[PBEsol ΔSCF on r2SCAN+rVV10 geometries] surface-hydroxylated bixbyite-structured In2O3(111) bearing 3.4 bridge-bonded OH per nm², surface In atom (bonded to 5 O; 1.5 Å below the adsorbate-free surface's top heavy atom) beside reacted Hf(NEtMe)4 (turned into C12H33HfN4 (with H from the slab, on O)), surface concentration Γ = 0.56 nm⁻² (remark: its lab check passed, but had no case like this; its calibration, in a metal, may not carry over; other products may be lower; less sure, as electrons probably drifted into a level that the hole pulls down): EB(In 3d5/2) (adsorbate-free surface E_vac = 0, calibrated to one experimental line) = 448.58 eV
[PBEsol ΔSCF on r2SCAN+rVV10 geometries] bare InP(110), surface In atom (bonded to 3 P, and to O of the adsorbate; 0.5 Å below the adsorbate-free surface's top heavy atom) beside intact adsorbed HCOOH, coverage 0.68 per nm² (remark: its lab check passed, but had no case like this; its calibration, in a metal, may not carry over): EB(In 3d5/2) (adsorbate-free surface E_vac = 0, calibrated to one experimental line) = 449.25 eV